Calculated properties

Compound, Symmetry, Case, Theory, Remark, Relaxation energy (electron capture at charge 0) [eV], Mean phonon energy (electron capture at charge 0) [meV]
Al4Sb3As, P-43m, "Sn on As's site, an ordered alloy", DD-RSH-CAM, "unreliable, as a larger cell changes the relaxation energy greatly; this method missed its lab check on levels", 0.16, 32